Simulation summary

HgZnPI (Pmm2), +2% biaxial strain in the (001) plane
functional: PBEsol
hole effective mass mh* harmonically averaged over directions: 0.418 mₑ
strain energy per atom: 5.060 meV atom⁻¹
avg. in-plane stress (+ = tension): 1.451 GPa

ScGa2AlO6 (R-3), R-3 order with 100% unlike pairs
functional: PBEsol
remark: doubtful
hole effective mass mh* harmonically averaged over directions: 2.117 mₑ

Sr2ZrHfO6 (P4/mmm)
functional: PBE
remark: doubtful
hole effective mass mh* harmonically averaged over directions: 1.283 mₑ

Mg3CdZn4O8 (Pm)
functional: PBE
hole effective mass mh* harmonically averaged over directions: 0.797 mₑ